DFT results

* gas-phase dissociation InMe3(NMe3)⁺ → InMe2(NMe3)⁺ + CH3: ωB97M-V//ωB97X-D3(BJ) (remark: not checked against measurements) energy change on dissociation at 0 K 0.41 eV
* single gas-phase pair of neutral Zr and Rh atoms, head-on impact, CM-frame energies, lowest electronic state obtained: scalar-relativistic LDA (remark: not checked against measurements) apsis of the collision at 1 eV 1.575 angstrom, apsis of the collision at 3 eV 1.541 angstrom, apsis of the collision at 10 eV 1.456 angstrom, apsis of the collision at 30 eV 1.316 angstrom, apsis of the collision at 100 eV 1.108 angstrom, apsis of the collision at 300 eV 0.902 angstrom